Simulation summary

LiF (Pnma)
functional: HSE06 hybrid DFT
theoretical lowest direct bandgap: 9.74 eV
experimental value: LiF (Fm-3m): band gap = 13.6 eV (direct)

TlGeCl3 (P212121, No. 19)
functional: r2SCAN+rVV10
shear modulus μ: 6 GPa
modulus of elasticity in tension: 15 GPa

In2SeS2 (I41md, No. 109)
functional: r2SCAN+rVV10
bulk modulus B0: 21 GPa

Zr7Mo5C12 (P-62m, No. 189)
functional: r2SCAN meta-GGA
net spin moment: 0.0 Bohr magnetons per atom

TiNbN2 (P4/mmm, No. 123)
functional: r2SCAN meta-GGA
elongation of the equilibrium crystal habit: 1.1
flatness of the crystal's equilibrium form: 1
surface area fraction of the dominant form on the equilibrium crystal shape: 69 %
Wulff-shape surface energy Σγ_hkl A_hkl/ΣA_hkl: 1.35 J/m2
formation energy at a particle size of 5 nm: -1.394 eV/atom
sphericity of the equilibrium crystal shape: 0.81

Zr3Ti3BSb2 (P-62m, No. 189)
functional: r2SCAN meta-GGA
mass density: 6.65 g/cc
E_hull (compound itself excluded from the hull): -7 meV/atom
atomization energy per atom: 5.42 eV/atom
DOS(EF): 0.20 per eV per atom

Rh3Sn2B(21-30) slab (P6/mmm, No. 191)
functional: DFT (PBEsol)
work function φ: 4.3 eV

Ba18Y11IrMo6O54 (P-1, No. 2)
functional: r2SCAN meta-GGA
volume per atom: 15 Å³/atom

Zn2Sn3Sb2O13 (P-1)
functional: r2SCAN meta-GGA
volume per atom: 12 Å³/atom

La3Ru2Sn3 (C2/m)
functional: r2SCAN meta-GGA
net spin moment: 0.0 Bohr magnetons per atom

PtAlSn (F-43m, No. 216)
functional: DFT (PBEsol)
bulk modulus B0: 127 GPa

Y6Nb3C8 (P-31m, No. 162), compare: mixture
functional: LDA against the same mixture relaxed again
formation energy with respect to competing phases (LDA): 67 meV/atom